Calculated properties

In9Ni4La11 (Cmmm); r2SCAN meta-GGA; heat of formation: -0.6 eV/atom
LiSCN (Pnma); r2SCAN meta-GGA; heat of formation: -0.4 eV/atom
K3As2Te4 (P21/c), (111) face; r2SCAN meta-GGA; surface energy per unit area: 0.2 J m⁻²
Ni2Na3SbO6 (C2/m); r2SCAN meta-GGA; E_f(V_O) at the surface: 2.91 eV
ZrAsSe (Immm); r2SCAN+rVV10; compression modulus: 104 GPa
cristobalite-like GeSe2 (I-42d); r2SCAN meta-GGA; ε∞ (r2SCAN): 6.93
TaFeO4 (I41md), (110) face; r2SCAN meta-GGA; r2SCAN E_ads(H2, molecular): -0.20 eV
hcp Gd (P63/mmc); r2SCAN meta-GGA; maximum magnetic moment on an individual atom: 7.59 μ_B; μ0M: 2.73 T; Fermi-level spin polarization magnitude: 22 %; energy change from FM to the most stable non-FM ordering: 6 meV per magnetic atom [lab value: ordered moment 6.44 μB (single crystal, for Gd, local 4f moment by spin density integration, below saturation at unstated measurement temperature, excludes conduction electron polarization, polarized neutron diffraction), saturation magnetisation 2.589 T (hcp)]